DFT results

Formula, Symmetry, System, Functional, Remark, Result, experimental value
rhombohedral Tl₃Mo₂Cl₉, #160, -, r²SCAN+U, -, maximum local magnetic moment 2.09 μB; saturation magnetic polarisation Js 0.18 T, -
triclinic K₅Cu₄O₇(O₂), #1, -, r²SCAN, the magnetic order is undecided, net magnetization 0.1 Bohr magnetons per atom, -
tetragonal BaOs₄B₄, #86, -, GGA-PBE, -, mean atomic volume 13 Å³ per atom, -
tetragonal CsBaSb, #129, -, DD-r²SCANH with spin-orbit coupling, -, offset of the lowest direct gap above the band gap computed with DD-r²SCANH 0.00 eV, -
Li4NF, R-3m, -, HSE, -, calculated minimum direct energy gap 1.94 eV; theoretical density 1.70 g/cm3; energy above the convex hull of competing phases 92 meV/atom, -
Sr2YTaO6, R-3, -, DD-r²SCANH with spin-orbit coupling, -, offset of the lowest direct gap above the band gap computed with DD-r²SCANH 0.07 eV, -
trigonal Ge₂W₅As₂Te₁₀, #156, -, r²SCAN+rVV10, -, net magnetization 0.0 Bohr magnetons per atom, -
monoclinic Eu₂HfO₄, #14, -, r²SCAN, -, net magnetization 2.0 Bohr magnetons per atom, -
cubic Tl₂AgCuF₆, #225, -, r²SCAN+rVV10, -, net magnetization 0.0 Bohr magnetons per atom, -
RbLa2AgSe4, R-3m, -, HSE, -, calculated electronic band gap 2.8 eV, -
rhombohedral Ca₃Mn₂N₂F₄, #166, -, r²SCAN, -, mean atomic volume 13 Å³ per atom, -
tetragonal Na₂TiN₂, #132, -, HSE, -, calculated minimum direct energy gap 3.24 eV; theoretical density 2.19 g/cm3, -
Au3Mo2F20, P4/m, -, r²SCAN+U, -, net magnetization 0.0 Bohr magnetons per atom, -
monoclinic CsRbPa₂S₆, #11, -, r²SCAN+rVV10, -, net magnetization 0.0 Bohr magnetons per atom, -
monoclinic Rb₂CoFeO₄, #7, -, r²SCAN+U, -, formation energy per atom -1.6 eV atom⁻¹, -
tetragonal NbAl₅, #129, -, r²SCAN, -, calculated electronic band gap 0.0 eV, -
chalcopyrite cadmium tin arsenide, #122, -, r²SCAN+rVV10, -, G 25 GPa; E 66 GPa, Young's modulus 75.3 GPa
Eu3Mg, Immm, -, GGA-PBEsol, -, ΔE(f → empty bands) in the Hubbard-I limit 0.9 eV, -
rhombohedral Sr₂Ni₃Si₃P₆, #155, -, r²SCAN, -, mean atomic volume 18 Å³ per atom, -
tetragonal MnPtO₄, #109, -, a study of an altermagnet's splitting in HSE06 (with r²SCAN's k-mesh correction), from a coarse k-mesh, HSE06 mean altermagnetic band splitting 0.078 eV, -
trigonal LiUOsO₆, #163, -, r²SCAN+U, -, formation energy per atom -2.3 eV atom⁻¹, -
rhombohedral SrCuF₄, #148, -, GGA-PBE, -, net magnetization 0.2 Bohr magnetons per atom, -
tetragonal LiCo₃Rh₄, #123, "double counting: fixed, kelvin: 600", PBEsol+DMFT at 600 K with a fixed double counting, -, "smaller of the magnetic-ion shares of the valence and conduction band edge states in DMFT, taken as 0 when no gap exists or a wide band sets it 0.0 %", -
ErPd2In, Fm-3m, -, GGA-PBE, 4f moments left out, net magnetization 0.0 Bohr magnetons per atom, -
BaSrCeFeO6, I-4m2, -, a test of r²SCAN's magnetic order (no splitting calculated), -, HSE06 mean altermagnetic band splitting 0.000 eV, -
trigonal Ni₂PdO₆, #162, -, r²SCAN+rVV10, -, net magnetization 0.0 Bohr magnetons per atom, -
Rb3TmS3, C2/m, -, r²SCAN, 4f levels left out, calculated electronic band gap 2.9 eV, -
rhombohedral Fe₄Pd₃H₃, #146, -, r²SCAN, -, maximum local magnetic moment 2.95 μB; saturation magnetic polarisation Js 1.42 T; absolute value of the spin polarization at EF 63 %; energy by which FM order is favored over the best competing order 33 meV per magnetic atom, -
orthorhombic TlAgHgTe₂, #62, -, r²SCAN+rVV10, -, mean atomic volume 30 Å³ per atom, -
MnNi2Be, P4/mmm, -, r²SCAN+rVV10, -, formation energy per atom -0.4 eV atom⁻¹, -
WNiSi, P-62m, -, r²SCAN, -, mean atomic volume 13 Å³ per atom, -
triclinic Ca₂Fe₃O₇, #2, -, r²SCAN+U, -, theoretical density 4.64 g/cm3; energy above the convex hull of competing phases 51 meV/atom, -